crystal	space group	case	theory	remark	result
tetragonal AlIn2As2Sb	I-4m2	-	r2SCAN	-	lowest optical-branch frequency at the BZ center (negative for an imaginary mode) 44.31 1/cm
trigonal Zn5MgSe3Te3	P3m1	+1.12% shear strain between [11-20] and [0001]	CHGNet 0.3.0 (machine-learned potential)	-	lowest optical-branch frequency at the BZ center (negative for an imaginary mode) 11.32 1/cm
1T-HfSe2	P-3m1	+1.5% biaxial strain in the (0001) plane, other dimensions held	SevenNet-0+D3(BJ) (machine-learned potential)	-	lowest optical-branch frequency at the BZ center (negative for an imaginary mode) 96.01 1/cm
tetragonal Al2PtRh	P4/mmm	-2.25% biaxial strain in the (001) plane, other dimensions held	PET-MAD-S 1.6 (machine-learned potential)	-	lowest optical-branch frequency at the BZ center (negative for an imaginary mode) 110.1 1/cm
trigonal HgCdSTe	P3m1	+1.6% biaxial strain in the (0001) plane	PBE	-	lowest optical-branch frequency at the BZ center (negative for an imaginary mode) 21.72 1/cm
orthorhombic ZnMg3O4	Cmmm	-	PBE	-	lowest optical-branch frequency at the BZ center (negative for an imaginary mode) 142.8 1/cm; average high-frequency dielectric constant 3.682
In5P2As3	Imm2	+2% biaxial strain in the (010) plane, other dimensions held	PBE	-	lowest optical-branch frequency at the BZ center (negative for an imaginary mode) 45.31 1/cm
rhombohedral BiAg3O3	R3c	-	MACE-MPA-0 (machine-learned potential)	-	lowest optical-branch frequency at the BZ center (negative for an imaginary mode) 30.42 1/cm
ZrS2	-	sheet, +1.5% biaxial strain in its plane	PBEsol	-	lowest optical-branch frequency at the BZ center (negative for an imaginary mode) 63.89 1/cm
monoclinic Pb2GeSi5	Cm	on the lattice of Sn2GeSi5	PBE	-	lowest optical-branch frequency at the BZ center (negative for an imaginary mode) 29.44 1/cm
monoclinic Sb2FeAlO6	C2/m	-	SevenNet-0 (machine-learned potential)	-	lowest optical-branch frequency at the BZ center (negative for an imaginary mode) -319.8 1/cm
CdPSe3	-	sheet, +2% biaxial strain in its plane	r2SCAN	doubtful	lowest optical-branch frequency at the BZ center (negative for an imaginary mode) 24.02 1/cm